First-principles data

Calculations on C49-TiSi2 (spin-orbit: if heavy) with linear response in r2SCAN yield a λ_e-ph of 0.20.